Computed values

- amorphous Si52La35Al13 oxynitride with 37% N: r2SCAN with HSE06's shift (remark: a learned potential made the glass) refractive index at 633 nm 1.945